compound	space group	case	functional	Seebeck coefficient at 300 K (doping 1e+18 per cm³) [μV/K]	Seebeck coefficient at 300 K (doping 1e+19 per cm³) [μV/K]	Seebeck coefficient at 300 K (doping 1e+20 per cm³) [μV/K]	Seebeck coefficient at 300 K (doping 1e+21 per cm³) [μV/K]
trigonal Sr3TeS2	P-3m1	conduction electrons	HSE06+SOC	-490	-294	-120	-30